Simulation summary

a-Ga-Zn-O (cation ratio Ga:Zn = 1:5), O atom (bonded to 2 Ga and 2 Zn; 2.97 Å from the defect) at an O vacancy (charge 0; the missing O was bonded to 2 Ga and 1 Zn; nearest metals Ga at 1.5 Å, Ga at 1.5 Å, Zn at 2.1 Å, Zn at 3.0 Å and Zn at 3.4 Å) by r2SCAN (remark: not checked against measurements; a learned potential made the glass; with the core hole its sign may differ) => O 1s XPS binding energy shift (initial-state approximation) referenced to the mean of all O sites in the defect-free film 0.39 eV, initial-state chemical shift of the O 1s XPS binding energy from the same atom's defect-free value -0.08 eV
amorphous Ga-Zn oxide (Ga:Zn = 5:1), O atom (bonded to 3 Ga; 2.84 Å from the defect) at interstitial H (charge -1; as a hydroxyl; nearest metals Ga at 2.5 Å, Ga at 2.8 Å, Ga at 2.8 Å, Ga at 2.8 Å and Zn at 3.2 Å) by r2SCAN (remark: not checked against measurements; a learned potential made the glass; metals trap two of the electrons; without the cell's charged background, about 0.2 eV higher per unit of positive charge; with the core hole its sign may differ) => O 1s XPS binding energy shift (initial-state approximation) referenced to the mean of all O sites in the defect-free film 0.33 eV, initial-state chemical shift of the O 1s XPS binding energy from the same atom's defect-free value -0.14 eV